Q: What does HSE06 on r2SCAN geometries give for a Ga atom (bonded to 4 O; 3.94 Å from the defect) at an O vacancy (charge 0; the missing O was bonded to 3 Ga; nearest metals Ga at 1.6 Å, Ga at 1.6 Å, Ga at 2.7 Å, Ga at 3.1 Å and Ga at 3.6 Å) in amorphous Ga2O3 (remark: such values missed their lab check; a learned potential made the glass)?
A: The quadrupole coupling C_Q of ⁷¹Ga is -14.7 MHz.